First-principles data

We ran HISS on the fluorine-on-oxygen substitutional defect in InGaZnO4 (amorphous, low density, 5.53 g/cm³) (O site originally coordinated by Ga (1.90 Å), two Zn (2.02 and 2.12 Å) and In (2.11 Å)) (remark: a learned potential made the glass; not checked against measurements; one site in one model; it settled at another place or with other bonds) and found that its Fermi level, counted upwards from the conduction band minimum, at which the ion takes two electrons and parts into a neutral O vacancy and a distant ion (charge +1) is 0.11 eV.